DFT results

Formula; Symmetry; Case; Theory; Remark; Result
tetragonal Sn3InLa12; P4/mmm, tetragonal; arsenic-on-tin substitution (site 1 of 2), on 1 of 6 sublattice sites; PBEsol; -; substitution energy -0.27 eV
triclinic AlInSe2; P-1, triclinic; (1 0 0)-oriented surface, 9.9 Å thin film; PET-MAD-S 1.6 (machine-learned potential); -; surface energy 0.44 J/m2
hexagonal CuScGe; P-62m, hexagonal; indium-on-germanium substitution (next to 6 Cu and 3 Sc), 5.56% In-doped; HSE06; -; density of states within about 0.4 eV of the Fermi level 0.152 states/eV per atom
rhombohedral Zn6AgAu8; R-3, rhombohedral; (10-11)-oriented surface, 11.9 Å thin film; PET-OMat-S (machine-learned potential); doubtful: the cells may differ in a second way, such as a distortion that only some of them made, so their differences needn't come from the stated change; surface energy 0.50 J/m2
hexagonal W3NbCN3; P-6m2, hexagonal; antimony-on-tungsten substitution, on 1 of 9 sublattice sites; AM05; doubtful: it includes the strain energy of another functional's geometry; substitution energy 4.83 eV
tetragonal SnCoTi4; P4/mcc, tetragonal; aluminum-on-tin substitution, on 1 of 4 sublattice sites; HSE06; -; density of states within about 0.4 eV of the Fermi level 0.851 states/eV per atom
GaAlAsSb; Pmc21; (010) surface, 14.4 Å film; HSE06; -; calculated smallest direct gap 0.930 eV
Ga3AlP3As; Pmm2; Ge substituting for Ga (site 3 of 3), 1 in 12; r2SCAN; -; "lattice constant a 3.908 Å; lattice constant b 3.907 Å; lattice constant c 11.02 Å; mean distance from the doped site to its 4 nearest neighbours 2.455 Å; change in volume per atom 0.578 %"
Sc6Al2O; Fm-3m; -; PBEsol; -; "density of states within about 0.4 eV of the Fermi level 0.950 states/eV per atom; shear modulus (Hill average) 53.04 GPa; Young's modulus (Hill average) 131.5 GPa; elastic constant C11 135.7 GPa; elastic constant C12 58.63 GPa; elastic constant C44 65.72 GPa"
trigonal NiPd; P3m1, trigonal; (11-20)-oriented surface, 4.0 Å thin film; r2SCAN; -; work function 4.50 eV
orthorhombic PtNa2S2; Cmc21, orthorhombic; -; r2SCAN+rVV10; -; "calculated widest gap near the Fermi level 1.408 eV; calculated gap between filled and empty levels 1.408 eV"
orthorhombic MoNbV2S8; Imm2, orthorhombic; -; rVV10; -; "lattice constant a 3.262 Å; lattice constant b 24.25 Å; lattice constant c 5.653 Å"
monoclinic Zr2Se3Te; C2/m, monoclinic; isolated sheet, number of layers: 2; rVV10; -; density of states within about 0.2 eV of the Fermi level 0.142 states/eV per atom
trigonal AgRuF6; P-31c, trigonal; -; r2SCAN; -; "lattice constant a 5.177 Å; lattice constant c 10.13 Å"
hexagonal AuHf4C2P; P-6m2, hexagonal; -; PBEsol; -; formation energy -0.96 eV/atom
orthorhombic ZnBeTe2; Pna21, orthorhombic; (0 1 0)-oriented surface, 12.4 Å thin film; HSE12; -; electron affinity 2.82 eV
Zr5C4; R-3m; (10-11) surface, 8.6 Å film; HSE06; doubtful: it includes the strain energy of another functional's geometry; surface energy 3.29 J/m2
orthorhombic VMgO3; Cmcm, orthorhombic; (1 1 0)-oriented surface, 4.7 Å thin film; N12-SX; -; electron affinity 2.20 eV
Y2CI2; R-3m; -; PET-OMAD-S+D3(BJ) (machine-learned potential); -; "elastic constant C44 15.46 GPa; Poisson's ratio (Hill average) 0.240"
hexagonal SnLaMg; P63/mmc, hexagonal; -; PBEsol; -; density of states within about 0.4 eV of the Fermi level 0.538 states/eV per atom
AgTaF6; P42/mcm; Cl substituting for F (site 1 of 2), 1 in 24; PBEsol; -; "calculated widest gap near the Fermi level 3.037 eV; calculated gap between filled and empty levels 3.037 eV"
monoclinic Ta2ZrHfSe8; C2/m, monoclinic; -; BEEF-vdW; doubtful: it includes the strain energy of another functional's geometry; formation energy -1.00 eV/atom
LaYAgZn; F-43m; Ni substituting for Ag, 1 in 8; PET-OMat-S (machine-learned potential); -; substitution energy -0.01 eV
monoclinic Sn5Ge8Si; Cm, monoclinic; neutral germanium vacancy defect (site 6 of 8), 42-atom supercell, referenced to the pure elements; PET-MAD-S 1.6 (machine-learned potential); -; formation energy 1.62 eV
hexagonal ZnRbP; P63/mmc, hexagonal; -; r2SCAN; -; formation energy -0.55 eV/atom
monoclinic Zn5HgS3Se3; Pm, monoclinic; chlorine-on-sulfur substitution (next to 2 Hg and 2 Zn), on 1 of 6 sublattice sites; HSE06; doubtful: it includes the strain energy of another functional's geometry; substitution energy 1.07 eV
monoclinic In3Au8La3; C2/m, monoclinic; neutral indium-on-lanthanum antisite (18-fold site), 28-atom supercell, referenced to the pure elements; r2SCAN+SOC; doubtful: it includes the strain energy of another functional's geometry; formation energy 2.80 eV
orthorhombic NiCdF4; Cmmm, orthorhombic; (0 1 0)-oriented surface, 10.4 Å thin film; HSE06; -; electron affinity 4.43 eV
tetragonal AlRu3Ta4; P4/mmm, tetragonal; (1 1 0)-oriented surface, 10.6 Å thin film; r2SCAN; -; "mean distance to the nearest neighbour 2.637 Å; distance between the film's outermost nuclei 9.122 Å; shortest distance between two atoms 2.475 Å"
orthorhombic Cs2Te3; Immm, orthorhombic; (1 0 0)-oriented surface, 8.8 Å thin film; PBEsol; -; ionization energy 3.37 eV
Mg2Zn2Se3Te; Cm; (010) surface, 10.4 Å film; HISS; -; calculated band gap 3.47 eV
monoclinic TaZrC2; C2/m, monoclinic; (0 1 0)-oriented surface, 6.4 Å thin film; BLYP; -; density of states within about 0.2 eV of the Fermi level 0.527 states/eV per atom